Simulation summary

When the NbO₄Ru (110) surface (#109) (9.6 Å film) is calculated with PBEsol (remark: doubtful), the surface energy σ is 1.39 J/m2.
We ran BEEF-vdW on the β-sodium tetrahydroborate (001) surface (#137) (11.6 Å film) and found that its surface energy σ is 0.20 J/m2.
We ran WC on the Ba₂H₃I (112̄0) surface (#164) (8.9 Å film) (remark: doubtful: it includes the strain energy of another functional's geometry) and found that its surface energy σ is 0.39 J/m2.
We ran r²SCAN+D3(BJ)-ATM+SOC on the HgPd (001) surface (#198) (5.2 Å film) (remark: doubtful: it includes the strain energy of another functional's geometry) and found that its surface energy σ is 0.97 J/m2.
When the (010) surface of NbWPd2Si2 (P21/m) (5.5 Å film) is calculated with r²SCAN, the surface energy σ is 2.33 J/m2.
We ran vdW-DF3-opt2 on the (100) surface of Zr3CP (Cmcm) (5.2 Å film) (remark: doubtful: it includes the strain energy of another functional's geometry) and found that its surface energy σ is 2.65 J/m2.
We ran vdW-DF3-opt1 on the (001) surface of Ti3Rh (Cmcm) (17.5 Å film) (remark: doubtful: it includes the strain energy of another functional's geometry) and found that its surface energy σ is 2.25 J/m2.
We ran SevenNet-0 (machine-learned potential) on the BiFO₃S (001) surface (#11) (12.9 Å film) and found that its surface energy σ is 0.31 J/m2.
When the CrMn₂Ni (110) surface (#123) (8.2 Å film) is calculated with MEAM (force field), the surface energy σ is 1.51 J/m2.
We ran MACE-MPA-0 (machine-learned potential) on the GaNbO₆Sr₂ (100) surface (#87) (5.5 Å film) and found that its surface energy σ is 0.76 J/m2.
When the AsPt₂SnSr (010) surface (#11) (4.5 Å film) is calculated with PBEsol, the surface energy σ is 0.76 J/m2.
When the Ge₄ScZr (010) surface (#38) (7.6 Å film) is calculated with mBEEF (remark: doubtful: it includes the strain energy of another functional's geometry), the surface energy σ is 1.60 J/m2.
When the Au₂BaInZn (100) surface (#119) (4.5 Å film) is calculated with r²SCAN, the surface energy σ is 0.73 J/m2.
When the CNTa₂ (112̄0) surface (#156) (6.5 Å film) is calculated with PBEsol, the surface energy σ is 1.81 J/m2.
We ran r²SCAN on the Fe₃NiPt₂ (110) surface (#123) (7.5 Å film) and found that its surface energy σ is 2.29 J/m2.
When the FeIr₂Ti₃ (110) surface (#123) (10.3 Å film) is calculated with HSE06 (remark: doubtful: it includes the strain energy of another functional's geometry), the surface energy σ is 2.64 J/m2.
When the Ga₂Ge₂O₇ (010) surface (#14) (14.6 Å film) is calculated with LDA (remark: doubtful: it includes the strain energy of another functional's geometry), the surface energy σ is 1.17 J/m2.
When the Au₂Zr (110) surface (#139) (10.0 Å film) is calculated with LDA (remark: doubtful: it includes the strain energy of another functional's geometry), the surface energy σ is 1.68 J/m2.
We ran HSE06 on the (0001) surface of Mg4NiCu2 (R-3m) (14.0 Å film) (remark: doubtful: it includes the strain energy of another functional's geometry) and found that its surface energy σ is 0.83 J/m2.
When the AlAu₄ (001) surface (#198) (3.5 Å film) is calculated with N12 (remark: doubtful: it includes the strain energy of another functional's geometry), the surface energy σ is 0.94 J/m2.
When the (11-20) surface of BaAuSn (P-6m2) (7.3 Å film) is calculated with SG4 (remark: doubtful: it includes the strain energy of another functional's geometry), the surface energy σ is 0.76 J/m2.
We ran r²SCAN on the (10-10) surface of Sc4Pd2CuIn (R-3m) (5.4 Å film) and found that its surface energy σ is 1.39 J/m2.
When the (11-20) surface of YIr2O6 (P-31m) (5.2 Å film) is calculated with r²SCAN (remark: not the ground state), the surface energy σ is 1.45 J/m2.
We ran LDA on the (10-10) surface of MgAu2Ga (P63/mmc) (3.8 Å film) (remark: doubtful: it includes the strain energy of another functional's geometry) and found that its surface energy σ is 1.65 J/m2.
We ran HSE06 on the (110) surface of MgHf2Ir3 (P4/mmm) (6.7 Å film) (remark: doubtful: it includes the strain energy of another functional's geometry) and found that its surface energy σ is 2.02 J/m2.
When the (11-20) surface of TaW2MoN4 (P-6m2) (4.3 Å film) is calculated with HSEsol+SOC (remark: doubtful: it includes the strain energy of another functional's geometry), the surface energy σ is 3.01 J/m2.
We ran r²SCAN on the In₂La₃Zn (110) surface (#123) (5.3 Å film) and found that its surface energy σ is 0.81 J/m2.
When the Al₁₂Co (001) surface (#204) (3.7 Å film) is calculated with HSE06 (remark: doubtful: it includes the strain energy of another functional's geometry), the surface energy σ is 1.11 J/m2.
We ran PBEsol on the (110) surface of Sc3RhGa2 (P4/mmm) (7.0 Å film) and found that its surface energy σ is 1.49 J/m2.
We ran PBEsol on the (110) surface plane of cesium hexafluoroplatinate(IV) (#225) (12.7 Å film) and found that its surface energy σ is 0.14 J/m2.
We ran MACE-MPA-0 (machine-learned potential) on the Bi₂O₂S₃Sr₂ (010) surface (#12) (4.0 Å film) and found that its surface energy σ is 0.40 J/m2.
We ran HSE06 on the (11-20) surface of SrRhZnIn (R3m) (4.4 Å film) (remark: doubtful: it includes the strain energy of another functional's geometry) and found that its surface energy σ is 0.73 J/m2.